We ran r2SCAN on the (001) surface of RbReO4 (space group I41/a) (9.7 Å film) and found that its E<sub>vac</sub> − E<sub>CBM</sub> is 3.09 eV.